First-principles data

[HSE06 on r²SCAN+rVV10 geometries] substrate-free Hf0.5Zr0.5O2 film 6 cation layers thick, cut parallel to the (100) plane of the monoclinic P21/c crystal, Hf and Zr in alternate planes, with 2 × (O replaced by 2 F) on each face per 27 Å² cell (remark: not checked against measurements): surface energy (mean of both faces, relative to the crystal and free HF and H2O at 0 K) = -0.8 J/m2, energy relative to the bulk monoclinic (P21/c) phase and free HF and H2O at 0 K = -239.6 meV per cation, energy change from the bare film (per O replaced by 2 F, taking up HF and giving off H2O, negative if favorable) = -2.187 eV, magnitude of the difference between its faces' vacuum levels = 0.00 eV, change in ionisation energy from the bare film (from the bulk band edge, mean of both faces) = -0.21 eV
[HSE06 on r²SCAN+rVV10 geometries] substrate-free HfO2 film 8 cation layers thick, cut parallel to the (100) plane of the monoclinic P21/c crystal, bare (remark: not checked against measurements): surface energy (mean of both faces) = 1.8 J/m2, energy relative to the bulk monoclinic (P21/c) phase = 386.5 meV per cation, magnitude of the difference between its faces' vacuum levels = 0.00 eV
[LDA on r²SCAN+rVV10 geometries] a free-standing (111) film of 5 cation layers cut from polar orthorhombic (Pca21) ZrO2, polar axis c, with 3 H2O taken up on each face and 1 × (H⁺ taken off on the positive face and H⁺ added on the negative face) per 46 Å² cell (remark: not checked against measurements): surface energy (mean of both faces, relative to the crystal and free H2O at 0 K) = -0.3 J/m2, energy relative to the bulk monoclinic (P21/c) phase and free H2O at 0 K = -43.7 meV per cation, energy of the crystal that it was cut from relative to the bulk monoclinic (P21/c) phase = 40.1 meV per cation, energy change from the bare film (per cell, taking up H2O, negative if favorable) = -10.439 eV
[PBEsol on r²SCAN+rVV10 geometries] freestanding (110) film of cubic-phase CeO2 (fluorite, space group Fm-3m) with a thickness of 8 cation layers, with 2 H2O taken up on each face per 42 Å² cell (remark: the same calculation in r2SCAN+rVV10 missed its lab check): surface energy (mean of both faces, relative to the crystal and free H2O at 0 K) = 0.4 J/m2, energy change from the bare film (per H2O taken up, negative if favorable) = -1.011 eV
[HSE06 on r²SCAN+rVV10 geometries] substrate-free alpha-Al2O3 film (R-3c corundum) with (01-12) orientation and 3 layers of cations, indexed on a 4.8 × 4.8 × 13.0 Å cell, bare (remark: not checked against measurements): surface energy (mean of both faces) = 2.1 J/m2, energy relative to the bulk α (corundum, R-3c) phase = 1064.9 meV per cation, magnitude of the difference between its faces' vacuum levels = 1.92 eV
[one-shot HSE06 on r²SCAN+rVV10 orbitals and geometries] free-standing (100)-oriented anatase TiO2 film (I41/amd, 8 cation layers thick), 2×1 cell, with 2 × (O replaced by 2 F) on each face per 72 Å² cell (remark: not checked against measurements): surface energy (mean of both faces, relative to the crystal and free HF and H2O at 0 K) = 0.0 J/m2, energy change from the bare film (per O replaced by 2 F, taking up HF and giving off H2O, negative if favorable) = -1.538 eV, change in ionisation energy from the bare film (from the bulk band edge, mean of both faces) = 1.27 eV